DFT results

Q: What does GGA-PBEsol give for the aluminum oxide Al₃O in P6₃22?
A: The density of states N(E) averaged over approximately E_F ± 0.2 eV is 0.295 states/eV per atom.

Task: estimate the OFR2 result for the strontium ruthenium iron selenide Sr₂RuFeSe₆ in C2/m (remark: not the ground state).
Answer: density of states N(E) averaged over approximately E_F ± 0.2 eV 0.720 states/eV per atom, spin polarization near the Fermi level -6.71 % and maximum spin magnetic moment on a single atom 3.168 μ_B

Task: estimate the HSE result for the gold tin indium antimonide AuSn₄InSb₄ in P2 (under 6 GPa pressure).
Answer: density of states N(E) averaged over approximately E_F ± 0.2 eV 0.408 states/eV per atom

Task: estimate the GGA-PBEsol result for Zr₅Ru₄In intermetallic in P4/mmm (-2.4% [100] uniaxial strain) (remark: doubtful).
Answer: density of states N(E) averaged over approximately E_F ± 0.2 eV 0.428 states/eV per atom and strain energy per atom 8.788 meV atom⁻¹

Task: estimate the GGA-PBEsol result for the lanthanum lutetium bismuth antimonide La₃LuBiSb₃ in Amm2 (under biaxial strain of +0.75% in the (001) plane).
Answer: density of states N(E) averaged over approximately E_F ± 0.2 eV 0.151 states/eV per atom, strain energy per atom 1.122 meV atom⁻¹ and mean in-plane stress (negative in compression) 0.777 GPa

Q: What does BLYP give for Fe₂Co₃ intermetallic in P3m1?
A: The density of states N(E) averaged over approximately E_F ± 0.2 eV is 1.339 states/eV per atom, the spin polarization near the Fermi level is -19.39 % and the maximum spin magnetic moment on a single atom is 2.206 μ_B.

Q: What does vdW-DF-C09 give for Ir₅CoAl₄ intermetallic in P4/mmm?
A: The density of states N(E) averaged over approximately E_F ± 0.2 eV is 0.538 states/eV per atom, the spin polarization near the Fermi level is -59.63 % and the maximum spin magnetic moment on a single atom is 1.942 μ_B.

Q: What does r²SCAN give for Co₃Pd₅ intermetallic in Pmm2?
A: The density of states N(E) averaged over approximately E_F ± 0.2 eV is 0.912 states/eV per atom, the spin polarization near the Fermi level is -64.87 % and the maximum spin magnetic moment on a single atom is 2.179 μ_B.